PBEsol ΔSCF on r²SCAN+rVV10 geometries predicts that a Ti atom (in C2H8NOTi; bonded to O and N, and to 2 O of the surface) of the adsorbed product of the step (O)2Ti(NMe2)2* + H2O → (O)2Ti(NMe2)(OH)* + HNMe2 (earlier: Ti(NMe2)4 binds at O-H and loses NMe2 as HNMe2, then the grafted group loses NMe2 as HNMe2 to another O-H) on hydroxylated anatase TiO$_2$ (001) facet with 4.7 singly coordinated OH groups per nm² (coverage = 0.78/nm2) (remark: its lab check passed, but had no case like this; the real surface's full reconstruction is left out; one NMe2 had taken a further hydrogen beforehand, which the equation doesn't show; the product may have lower forms; less sure, as electrons probably drifted into a level that the hole pulls down; less sure for a transition metal in a compound) has a XPS chemical shift of Ti 2p3/2 from the substrate component of -0.17 eV.
r²SCAN ΔSCF on r²SCAN+rVV10 geometries gives a surface Ti atom (bonded to 7 Si, and to C of the adsorbate; level with the adsorbate-free surface's top heavy atom) beside intact adsorbed BMe3 on bare C54-phase TiSi$_2$(001) (coverage = 0.64/nm2) (remark: its lab check passed, but had no case like this; the thin slab distorts; the surface is metastable, as it has a lower form; a bond of the surface opens) a XPS chemical shift of Ti 2p3/2 from the substrate component of 0.61 eV, a Ti 2p3/2 XPS shift due to initial-state effects, measured from the substrate's own peak of 1.01 eV and a relaxation contribution to the Ti 2p3/2 chemical shift with respect to the substrate peak of -0.40 eV.
RPBE ΔSCF on r²SCAN+rVV10 geometries gives a surface Ti atom (bonded to 5 N, and to O and Al of the adsorbate; 0.1 Å below the adsorbate-free surface's top heavy atom) beside the adsorbed product of the step AlMe2(OiPr) → AlMe(OiPr)* + Me* on bare (100) face of TiN (coverage = 0.86/nm2) (remark: its lab check passed, but had no case like this; the program warned about the relaxation's electronic state; the product may have lower forms) a XPS chemical shift of Ti 2p3/2 from the substrate component of -0.24 eV.
r²SCAN ΔSCF on r²SCAN+rVV10 geometries gives a Ti atom (in C6H18N3Ti; bonded to 3 N, and to 3 Ir of the surface) of the adsorbed product of the step Ti(NMe2)4 → Ti(NMe2)3* + NMe2* on bare Ir(111) (coverage 0.98 per nm²) (remark: not checked against measurements; the product may have lower forms; less sure for a transition metal in a compound) a core-level Ti 2p3/2 binding-energy shift (relative to Ti bonded to 4 N in gaseous Ti(NMe2)4, after adding the adsorbate-free surface's work function) of -0.18 eV, an initial-state part of the Ti 2p3/2 shift (relative to Ti bonded to 4 N in gaseous Ti(NMe2)4, after adding the adsorbate-free surface's work function) of 2.50 eV and a final-state (screening) part of the Ti 2p3/2 shift (relative to Ti bonded to 4 N in gaseous Ti(NMe2)4, after adding the adsorbate-free surface's work function) of -2.68 eV.